Simulation summary

Pt₂Al (space group #51) (r2SCAN structure, axes b < c < a) was studied in r2SCAN with spin–orbit coupling + Boltzmann transport with a constant mean free path (remark: not checked against measurements), where its transverse orbital magnetoresistance Δρ/ρ (averaged over three axes, with field times mean free path at 100 T nm) equals 3.9 %, its transverse orbital magnetoresistance Δρ/ρ (averaged over three axes, with field times mean free path at 1000 T nm) equals 120 %, its longitudinal orbital magnetoresistance Δρ/ρ (averaged over three axes, with field times mean free path at 100 T nm) equals 0.89 % and its longitudinal orbital magnetoresistance Δρ/ρ (averaged over three axes, with field times mean free path at 1000 T nm) equals 14 %.
Within HSE06 + Boltzmann transport with a constant mean free path, Ti₂Cu (space group #139) (r2SCAN structure) (remark: not checked against measurements) is found to have a transverse orbital magnetoresistance Δρ/ρ (averaged over three axes, with field times mean free path at 100 T nm) of 0.57 %, a transverse orbital magnetoresistance Δρ/ρ (averaged over three axes, with field times mean free path at 1000 T nm) of 25 %, a longitudinal orbital magnetoresistance Δρ/ρ (averaged over three axes, with field times mean free path at 100 T nm) of 0.38 % and a longitudinal orbital magnetoresistance Δρ/ρ (averaged over three axes, with field times mean free path at 1000 T nm) of 14 %.
Within PBEsol + Boltzmann transport with a constant mean free path, TaSiAs (space group #129) (r2SCAN structure) (remark: not checked against measurements) is found to have a transverse orbital magnetoresistance Δρ/ρ (averaged over three axes, with field times mean free path at 100 T nm) of 4.5 %, a transverse orbital magnetoresistance Δρ/ρ (averaged over three axes, with field times mean free path at 1000 T nm) of 110 %, a longitudinal orbital magnetoresistance Δρ/ρ (averaged over three axes, with field times mean free path at 100 T nm) of 1.9 % and a longitudinal orbital magnetoresistance Δρ/ρ (averaged over three axes, with field times mean free path at 1000 T nm) of 26 %.
Lu4B3C4 (space group P-1) (r2SCAN structure, axes a < b < c) was studied in r2SCAN + Boltzmann transport with a constant mean free path (remark: not checked against measurements), where its transverse orbital magnetoresistance Δρ/ρ (averaged over three axes, with field times mean free path at 100 T nm) equals 1.2 %, its transverse orbital magnetoresistance Δρ/ρ (averaged over three axes, with field times mean free path at 1000 T nm) equals 42 %, its longitudinal orbital magnetoresistance Δρ/ρ (averaged over three axes, with field times mean free path at 100 T nm) equals 0.64 % and its longitudinal orbital magnetoresistance Δρ/ρ (averaged over three axes, with field times mean free path at 1000 T nm) equals 19 %.
Within LAK + Boltzmann transport with a constant mean free path, NbTe4 (space group P4/mcc) (r2SCAN structure) (remark: not checked against measurements; without dispersion, so weakly bound layers or chains may lie too far apart) is found to have a transverse orbital magnetoresistance Δρ/ρ (averaged over three axes, with field times mean free path at 100 T nm) of 1.4 %, a transverse orbital magnetoresistance Δρ/ρ (averaged over three axes, with field times mean free path at 1000 T nm) of 36 %, a longitudinal orbital magnetoresistance Δρ/ρ (averaged over three axes, with field times mean free path at 100 T nm) of 0.81 % and a longitudinal orbital magnetoresistance Δρ/ρ (averaged over three axes, with field times mean free path at 1000 T nm) of 23 %.
Nb₃Be₂ (space group #127) (r2SCAN structure) was studied in r2SCAN + Boltzmann transport with a constant mean free path (remark: not checked against measurements), where its transverse orbital magnetoresistance Δρ/ρ (averaged over three axes, with field times mean free path at 100 T nm) equals 1.9 %, its transverse orbital magnetoresistance Δρ/ρ (averaged over three axes, with field times mean free path at 1000 T nm) equals 42 %, its longitudinal orbital magnetoresistance Δρ/ρ (averaged over three axes, with field times mean free path at 100 T nm) equals 0.59 % and its longitudinal orbital magnetoresistance Δρ/ρ (averaged over three axes, with field times mean free path at 1000 T nm) equals 10 %.
Within PBEsol + Boltzmann transport with a constant mean free path, phi-AgIn₂ (space group #140) (r2SCAN structure) (remark: not checked against measurements) is found to have a transverse orbital magnetoresistance Δρ/ρ (averaged over three axes, with field times mean free path at 100 T nm) of 3.6 %, a transverse orbital magnetoresistance Δρ/ρ (averaged over three axes, with field times mean free path at 1000 T nm) of 77 %, a longitudinal orbital magnetoresistance Δρ/ρ (averaged over three axes, with field times mean free path at 100 T nm) of 2.1 % and a longitudinal orbital magnetoresistance Δρ/ρ (averaged over three axes, with field times mean free path at 1000 T nm) of 33 %.
Ni₆Si₂B (space group #189) (r2SCAN structure) was studied in LAK + Boltzmann transport with a constant mean free path (remark: not checked against measurements), where its transverse orbital magnetoresistance Δρ/ρ (averaged over three axes, with field times mean free path at 100 T nm) equals 1.0 %, its transverse orbital magnetoresistance Δρ/ρ (averaged over three axes, with field times mean free path at 1000 T nm) equals 34 %, its longitudinal orbital magnetoresistance Δρ/ρ (averaged over three axes, with field times mean free path at 100 T nm) equals 0.44 % and its longitudinal orbital magnetoresistance Δρ/ρ (averaged over three axes, with field times mean free path at 1000 T nm) equals 12 %.
Within r2SCAN + Boltzmann transport with a constant mean free path, MgPd₂ (space group #62) (r2SCAN structure, axes b < a < c) (remark: not checked against measurements) is found to have a transverse orbital magnetoresistance Δρ/ρ (averaged over three axes, with field times mean free path at 100 T nm) of 2.5 %, a transverse orbital magnetoresistance Δρ/ρ (averaged over three axes, with field times mean free path at 1000 T nm) of 52 %, a longitudinal orbital magnetoresistance Δρ/ρ (averaged over three axes, with field times mean free path at 100 T nm) of 1.0 % and a longitudinal orbital magnetoresistance Δρ/ρ (averaged over three axes, with field times mean free path at 1000 T nm) of 15 %.
δ-Ga (space group R-3m) (r2SCAN structure) was studied in r2SCAN with spin–orbit coupling + Boltzmann transport with a constant mean free path (remark: not checked against measurements), where its transverse orbital magnetoresistance Δρ/ρ (averaged over three axes, with field times mean free path at 100 T nm) equals 10 %, its transverse orbital magnetoresistance Δρ/ρ (averaged over three axes, with field times mean free path at 1000 T nm) equals 140 %, its longitudinal orbital magnetoresistance Δρ/ρ (averaged over three axes, with field times mean free path at 100 T nm) equals 5.9 % and its longitudinal orbital magnetoresistance Δρ/ρ (averaged over three axes, with field times mean free path at 1000 T nm) equals 58 %.
Within LAK + Boltzmann transport with a constant mean free path, CsCl-type TiOs (r2SCAN structure) (remark: not checked against measurements) is found to have a transverse orbital magnetoresistance Δρ/ρ (averaged over three axes, with field times mean free path at 100 T nm) of 0.90 %, a transverse orbital magnetoresistance Δρ/ρ (averaged over three axes, with field times mean free path at 1000 T nm) of 51 %, a longitudinal orbital magnetoresistance Δρ/ρ (averaged over three axes, with field times mean free path at 100 T nm) of 0.10 % and a longitudinal orbital magnetoresistance Δρ/ρ (averaged over three axes, with field times mean free path at 1000 T nm) of 1.4 %.
Within LAK + Boltzmann transport with a constant mean free path, NaCl-type YBi (r2SCAN structure) (remark: not checked against measurements; without dispersion, so weakly bound layers or chains may lie too far apart) is found to have a transverse orbital magnetoresistance Δρ/ρ (averaged over three axes, with field times mean free path at 100 T nm) of 1.6 %, a transverse orbital magnetoresistance Δρ/ρ (averaged over three axes, with field times mean free path at 1000 T nm) of 89 %, a longitudinal orbital magnetoresistance Δρ/ρ (averaged over three axes, with field times mean free path at 100 T nm) of 0.10 % and a longitudinal orbital magnetoresistance Δρ/ρ (averaged over three axes, with field times mean free path at 1000 T nm) of 1.7 %.
Within HSE06 + Boltzmann transport with a constant mean free path, B2 ScAg (r2SCAN structure) (remark: not checked against measurements) is found to have a transverse orbital magnetoresistance Δρ/ρ (averaged over three axes, with field times mean free path at 100 T nm) of 1.0 %, a transverse orbital magnetoresistance Δρ/ρ (averaged over three axes, with field times mean free path at 1000 T nm) of 20 %, a longitudinal orbital magnetoresistance Δρ/ρ (averaged over three axes, with field times mean free path at 100 T nm) of 0.25 % and a longitudinal orbital magnetoresistance Δρ/ρ (averaged over three axes, with field times mean free path at 1000 T nm) of 4.7 %.
MgCu2-type SrAl2 (space group Fd-3m) (r2SCAN structure) was studied in r2SCAN with spin–orbit coupling + Boltzmann transport with a constant mean free path (remark: not checked against measurements), where its transverse orbital magnetoresistance Δρ/ρ (averaged over three axes, with field times mean free path at 100 T nm) equals 1.3 %, its transverse orbital magnetoresistance Δρ/ρ (averaged over three axes, with field times mean free path at 1000 T nm) equals 43 %, its longitudinal orbital magnetoresistance Δρ/ρ (averaged over three axes, with field times mean free path at 100 T nm) equals 0.46 % and its longitudinal orbital magnetoresistance Δρ/ρ (averaged over three axes, with field times mean free path at 1000 T nm) equals 9.4 %.
half-Heusler MgAuSn (space group #216) (r2SCAN structure) was studied in HSE06 + Boltzmann transport with a constant mean free path (remark: not checked against measurements), where its transverse orbital magnetoresistance Δρ/ρ (averaged over three axes, with field times mean free path at 100 T nm) equals 0.76 %, its transverse orbital magnetoresistance Δρ/ρ (averaged over three axes, with field times mean free path at 1000 T nm) equals 23 %, its longitudinal orbital magnetoresistance Δρ/ρ (averaged over three axes, with field times mean free path at 100 T nm) equals 0.92 % and its longitudinal orbital magnetoresistance Δρ/ρ (averaged over three axes, with field times mean free path at 1000 T nm) equals 20 %.
Within r2SCAN with spin–orbit coupling + Boltzmann transport with a constant mean free path, β-Mo₂N (r2SCAN structure) (remark: not checked against measurements; the lattice has imaginary phonons at 295 K in one or more functionals) is found to have a transverse orbital magnetoresistance Δρ/ρ (averaged over three axes, with field times mean free path at 100 T nm) of 1.5 %, a transverse orbital magnetoresistance Δρ/ρ (averaged over three axes, with field times mean free path at 1000 T nm) of 45 %, a longitudinal orbital magnetoresistance Δρ/ρ (averaged over three axes, with field times mean free path at 100 T nm) of 0.69 % and a longitudinal orbital magnetoresistance Δρ/ρ (averaged over three axes, with field times mean free path at 1000 T nm) of 20 %.